SOCl2 adsorbed on Ru(0001), with a quarter layer of O in hcp hollows (2×2) (coverage 0.99 per nm², intact) was studied in rev-vdW-DF2 (remark: at best metastable, as a reacted form is lower in r2SCAN+rVV10), where its shortest bond from adsorbate O to surface Ru equals 2.21 Å.